crystal & system & theory & remark & energy of adsorption (negative = exothermic) [eV] \\
\hline
adsorbed H$_2$ on Ir(211) with preadsorbed F at 14.6 atoms/nm² & 1.09 nm² surface supercell & optB88-vdW//rev-vdW-DF2 & the same calculation in rev-vdW-DF2 missed its lab check on clean surfaces; the layer has a lower arrangement that the search missed & -0.09 \\